r2SCAN run on MgGa2TeS6 (C2/c) finished: stiffness coefficient c46 = 5.0 GPa
r²SCAN+U run on Mn3Cr2Ge3O12 garnet finished: stiffness coefficient c11 = 251 GPa, stiffness coefficient c12 = 100 GPa, stiffness coefficient c44 = 63.2 GPa
r2SCAN run on Sr3Au2Al7 (R-3m, no. 166) finished: stiffness coefficient c11 = 114 GPa, stiffness coefficient c12 = 31.8 GPa, stiffness coefficient c13 = 41.0 GPa, stiffness coefficient c33 = 134 GPa, stiffness coefficient c44 = 45.3 GPa, stiffness coefficient c14 = -4.1 GPa
r²SCAN+U run on Ca3Fe2Mo2O12 (P1, no. 1) finished: stiffness coefficient c44 = 87.3 GPa, stiffness coefficient c55 = 77.7 GPa, stiffness coefficient c66 = 75.3 GPa, stiffness coefficient c14 = 2.9 GPa, stiffness coefficient c15 = -3.4 GPa, stiffness coefficient c16 = 1.7 GPa
r2SCAN run on Sc2RhSi3 (Cm, no. 8) finished: stiffness coefficient c44 = 71.7 GPa, stiffness coefficient c55 = 51.0 GPa, stiffness coefficient c66 = 68.4 GPa, stiffness coefficient c15 = -0.5 GPa, stiffness coefficient c25 = 11.1 GPa, stiffness coefficient c35 = 13.6 GPa
r2SCAN run on LaCoIn5 (P4/mmm, no. 123) finished: stiffness coefficient c11 = 117 GPa, stiffness coefficient c12 = 34.0 GPa, stiffness coefficient c13 = 38.5 GPa, stiffness coefficient c33 = 121 GPa, stiffness coefficient c44 = 31.2 GPa, stiffness coefficient c66 = 45.5 GPa
r2SCAN run on Cs3Gd(PO4)2 (P21, no. 4) finished: stiffness coefficient c11 = 64.2 GPa, stiffness coefficient c12 = 31.7 GPa, stiffness coefficient c13 = 27.6 GPa, stiffness coefficient c22 = 62.1 GPa, stiffness coefficient c23 = 27.6 GPa, stiffness coefficient c33 = 58.6 GPa
r²SCAN+rVV10 run on Sr2CuAsP (Pmmn) finished: stiffness coefficient c44 = 34.2 GPa, stiffness coefficient c55 = 10.1 GPa, stiffness coefficient c66 = 29.0 GPa
r2SCAN run on Cs2S2O3·H2O (C2/m, no. 12) finished: stiffness coefficient c44 = 8.4 GPa, stiffness coefficient c55 = 6.6 GPa, stiffness coefficient c66 = 7.6 GPa, stiffness coefficient c15 = -4.0 GPa, stiffness coefficient c25 = 3.2 GPa, stiffness coefficient c35 = -3.8 GPa
r2SCAN run on Mn2Pd3Sn (C2/m, no. 12) finished: stiffness coefficient c44 = 52.4 GPa, stiffness coefficient c55 = 37.2 GPa, stiffness coefficient c66 = 68.1 GPa, stiffness coefficient c15 = 31.7 GPa, stiffness coefficient c25 = -26.0 GPa, stiffness coefficient c35 = -14.0 GPa
r²SCAN+U run on Fe2P2O7 (P-1) finished: stiffness coefficient c24 = 9.4 GPa, stiffness coefficient c25 = 4.6 GPa, stiffness coefficient c26 = 29.5 GPa, stiffness coefficient c34 = 6.1 GPa, stiffness coefficient c35 = 39.6 GPa, stiffness coefficient c36 = 11.0 GPa
r²SCAN+rVV10 run on BaGeP (P21/m) finished: stiffness coefficient c44 = 15.9 GPa, stiffness coefficient c55 = 13.3 GPa, stiffness coefficient c66 = 37.8 GPa, stiffness coefficient c15 = -2.0 GPa, stiffness coefficient c25 = 4.7 GPa, stiffness coefficient c35 = -8.2 GPa
r²SCAN+rVV10 run on C2H3K2O5P (P21/c, no. 14) finished: stiffness coefficient c44 = 15.3 GPa, stiffness coefficient c55 = 13.1 GPa, stiffness coefficient c66 = 12.9 GPa, stiffness coefficient c15 = -3.9 GPa, stiffness coefficient c25 = 2.4 GPa, stiffness coefficient c35 = -3.8 GPa
r2SCAN run on W2MoAl (Ama2) finished: stiffness coefficient c11 = 520 GPa, stiffness coefficient c12 = 128 GPa, stiffness coefficient c13 = 129 GPa, stiffness coefficient c22 = 443 GPa, stiffness coefficient c23 = 193 GPa, stiffness coefficient c33 = 445 GPa
r2SCAN run on Sc2NiIr (Fm-3m, no. 225) finished: stiffness coefficient c11 = 196 GPa, stiffness coefficient c12 = 122 GPa, stiffness coefficient c44 = 67.8 GPa
r2SCAN run on Sr6HoSc(BO3)6 (R-3, no. 148) finished: stiffness coefficient c15 = 8.3 GPa
r2SCAN run on HfGe2O6 (C2/c, no. 15) finished: stiffness coefficient c44 = 39.3 GPa, stiffness coefficient c55 = 44.0 GPa, stiffness coefficient c66 = 73.9 GPa, stiffness coefficient c15 = 0.7 GPa, stiffness coefficient c25 = -4.0 GPa, stiffness coefficient c35 = -3.9 GPa
r2SCAN run on Co2Pt (I41/amd, no. 141) finished: stiffness coefficient c11 = 294 GPa, stiffness coefficient c12 = 167 GPa, stiffness coefficient c13 = 198 GPa, stiffness coefficient c33 = 314 GPa, stiffness coefficient c44 = 140 GPa, stiffness coefficient c66 = 127 GPa
r²SCAN+rVV10 run on C20H34N6NiO4 (P-1, no. 2) finished: stiffness coefficient c24 = 1.5 GPa, stiffness coefficient c25 = 0.2 GPa, stiffness coefficient c26 = -2.0 GPa, stiffness coefficient c34 = -4.2 GPa, stiffness coefficient c35 = 18.3 GPa, stiffness coefficient c36 = -2.1 GPa
r²SCAN+U run on Sr4Ti3TaO12 (Im-3m, no. 229) finished: stiffness coefficient c11 = 354 GPa, stiffness coefficient c12 = 101 GPa, stiffness coefficient c44 = 107 GPa
r2SCAN run on LaRhIrSi2 (I-4m2, no. 119) finished: stiffness coefficient c11 = 286 GPa, stiffness coefficient c12 = 123 GPa, stiffness coefficient c13 = 87.7 GPa, stiffness coefficient c33 = 172 GPa, stiffness coefficient c44 = 109 GPa, stiffness coefficient c66 = 136 GPa
r2SCAN run on Ca2PdSn6 (Amm2) finished: stiffness coefficient c11 = 75.1 GPa, stiffness coefficient c12 = 39.5 GPa, stiffness coefficient c13 = 27.4 GPa, stiffness coefficient c22 = 89.5 GPa, stiffness coefficient c23 = 29.2 GPa, stiffness coefficient c33 = 80.8 GPa
r2SCAN run on RbCu4S3 (P4/mmm, no. 123) finished: stiffness coefficient c11 = 97.4 GPa, stiffness coefficient c12 = 17.7 GPa, stiffness coefficient c13 = 40.8 GPa, stiffness coefficient c33 = 68.8 GPa, stiffness coefficient c44 = 23.9 GPa, stiffness coefficient c66 = 17.6 GPa
r2SCAN run on Ba2AgIn (P21/m, no. 11) finished: stiffness coefficient c11 = 39.2 GPa, stiffness coefficient c12 = 12.0 GPa, stiffness coefficient c13 = 17.4 GPa, stiffness coefficient c22 = 47.9 GPa, stiffness coefficient c23 = 15.3 GPa, stiffness coefficient c33 = 34.4 GPa
r²SCAN+rVV10 run on AuSnF6 (P-1, no. 2) finished: stiffness coefficient c45 = 0.3 GPa, stiffness coefficient c46 = 5.9 GPa, stiffness coefficient c56 = 8.0 GPa
r2SCAN run on NaBa3IrO6 (R-3c, no. 167) finished: stiffness coefficient c11 = 160 GPa, stiffness coefficient c12 = 77.7 GPa, stiffness coefficient c13 = 54.4 GPa, stiffness coefficient c33 = 153 GPa, stiffness coefficient c44 = 43.1 GPa, stiffness coefficient c14 = -1.3 GPa
r2SCAN run on Hf4TiRh3 (Pmmm, no. 47) finished: stiffness coefficient c11 = 224 GPa, stiffness coefficient c12 = 128 GPa, stiffness coefficient c13 = 130 GPa, stiffness coefficient c22 = 219 GPa, stiffness coefficient c23 = 135 GPa, stiffness coefficient c33 = 230 GPa
r2SCAN run on Y2ScInO (P4/mmm, no. 123) finished: stiffness coefficient c11 = 162 GPa, stiffness coefficient c12 = 32.1 GPa, stiffness coefficient c13 = 67.4 GPa, stiffness coefficient c33 = 165 GPa, stiffness coefficient c44 = 62.9 GPa, stiffness coefficient c66 = 41.6 GPa
r2SCAN run on MgZn2S3 (Imm2) finished: stiffness coefficient c44 = 41.3 GPa, stiffness coefficient c55 = 40.5 GPa, stiffness coefficient c66 = 16.7 GPa
r²SCAN+rVV10 run on SrCaTe2 (R-3m, no. 166) finished: stiffness coefficient c11 = 70.2 GPa, stiffness coefficient c12 = 19.9 GPa, stiffness coefficient c13 = 26.9 GPa, stiffness coefficient c33 = 63.9 GPa, stiffness coefficient c44 = 32.7 GPa, stiffness coefficient c14 = 10.0 GPa
r²SCAN+rVV10 run on C10H6Cl2N2S2 (P-1, no. 2) finished: stiffness coefficient c11 = 17.0 GPa, stiffness coefficient c12 = 6.6 GPa, stiffness coefficient c13 = 12.7 GPa, stiffness coefficient c22 = 21.7 GPa, stiffness coefficient c23 = 7.7 GPa, stiffness coefficient c33 = 38.2 GPa
r2SCAN run on CaAg2GaF8 (P2/m, no. 10) finished: stiffness coefficient c46 = 4.9 GPa